Computed values

Q: What does HSE give for Ga on As's site next to N on As's site in zinc-blende GaAs (F-43m) (charge -1, spin 1/2, about C1 symmetry, nucleus: As with 4 Ga at 2.46 to 2.51 Å, 3.88 Å from the atom with the most spin) (remark: the isotropic part lacks core polarization; in a test radical the isotropic part was over 25% off the all-electron value)?
A: The principal ⁷⁵As hyperfine value (smallest in size) is 25.6 MHz, the principal ⁷⁵As hyperfine value (middle in size) is 28.1 MHz and the principal ⁷⁵As hyperfine value (largest in size) is 90.8 MHz.